First-principles data

According to PBEsol on HSE06 geometries, a Pt-for-Ga substitution in zinc blende GaP (F-43m, cubic) (spin-1/2 center with charge -2, near-Cs symmetry) has a spin population summed over all Ga atoms of 0.17 electrons, a spin population summed over all P atoms of 0.50 electrons and a spin population summed over all Pt atoms of 0.33 electrons.
According to r2SCAN on HSE06 geometries, a pair made of a Ga-for-In substitution and a Mo-for-In substitution in cubic In2O3 (charge +1, spin 1, on the In site with 6 O at a mean 2.18 Å and the In site with 6 O at a mean 2.19 Å, about C1 symmetry) has a spin population summed over all Ga atoms of 0.01 electrons, a spin population summed over all In atoms of 0.07 electrons, a spin population summed over all Mo atoms of 1.59 electrons and a spin population summed over all O atoms of 0.33 electrons.
According to HSE06, a pair made of a Ga-for-Si substitution and a Li interstitial in α-quartz O2Si (P3_221, trigonal) (spin-1/2 center with charge -1 and roughly C1 symmetry) (remark: this charge is never the stable one) has a spin population summed over all Ga atoms of 0.48 electrons, a spin population summed over all Li atoms of 0.00 electrons, a spin population summed over all O atoms of 0.49 electrons and a spin population summed over all Si atoms of 0.03 electrons.
According to r2SCAN on HSE06 geometries, Ga on Mg's site in MgO (Fm-3m) (charge 0, spin 1/2, about Oh symmetry) (remark: this charge is never the stable one) has a spin population summed over all Ga atoms of 0.38 electrons, a spin population summed over all Mg atoms of 0.11 electrons and a spin population summed over all O atoms of 0.52 electrons.
At the HSE06 level, a pair made of a Ga-for-Ti substitution and an O vacancy defect in rutile O2Ti (spin-1/2 center with charge 0 and roughly C1 symmetry) (remark: the defect's images may have set the spin's place) shows a spin population summed over all Ga atoms of 0.00 electrons, a spin population summed over all O atoms of 0.04 electrons and a spin population summed over all Ti atoms of 0.96 electrons.
According to DD-PBE0 on HSE06 geometries, a pair made of substitutional Ga and substitutional Pt in diamond cubic Si (spin-1/2 center with charge 0, near-Cs symmetry) has a spin population summed over all Ga atoms of 0.02 electrons, a spin population summed over all Pt atoms of 0.20 electrons and a spin population summed over all Si atoms of 0.79 electrons.
At the PBEsol on HSE06 geometries level, a pair made of a Ga-for-Hf substitution and an O vacancy defect in ordered Hf0.5Zr0.5O2 (Pc, monoclinic) (polar orthorhombic polymorph, (001) planes occupied alternately by hafnium and zirconium, net charge -2, electron spin 1/2, at the oxygen position averaging 2.11 Å from 2 Hf and 1 Zr, symmetry close to C1) shows a spin population summed over all Ga atoms of 0.21 electrons, a spin population summed over all Hf atoms of 0.15 electrons, a spin population summed over all O atoms of 0.32 electrons and a spin population summed over all Zr atoms of 0.32 electrons.
According to r2SCAN on HSE06 geometries, a pair made of a N-for-O substitution and a Zn-for-Ga substitution in β-Ga2O3 (charge +2, spin 1, on the Ga site with 4 O at a mean 1.84 Å and the O site with 3 Ga at a mean 1.91 Å, about C1 symmetry) (remark: the ground state is unsure) has a spin population summed over all Ga atoms of 0.05 electrons, a spin population summed over all N atoms of 1.29 electrons, a spin population summed over all O atoms of 0.61 electrons and a spin population summed over all Zn atoms of 0.05 electrons.
At the HSE06 level, Pd on Ga's site in wurtzite GaN (P63mc) (charge +1, spin 1, about C3v symmetry) shows a spin population summed over all Ga atoms of 0.04 electrons, a spin population summed over all N atoms of 1.16 electrons and a spin population summed over all Pd atoms of 0.80 electrons.